Crystal; Symmetry; System; Method; ⟨dNN⟩ [angstrom]; Distance between the top and bottom atomic planes of the slab [angstrom]; Shortest interatomic distance [angstrom]
(001) LiInSi2O6 surface; C2/c, #15; 5.1 Å slab; DFT-r2SCAN; 1.682; 5.221; 1.574
(100) La5PAs4 surface; Immm, #71; 4.3 Å slab; DFT-PBEsol; 2.811; 1.960; 2.744
(100) Ba4SbBiO surface; I4mm, #107; 5.2 Å slab; DFT-r2SCAN; 2.908; 4.428; 2.488
(110) Zr2Ti2VN5 surface; I4mm, #107; 6.5 Å slab; DFT-r2SCAN; 2.077; 4.643; 1.883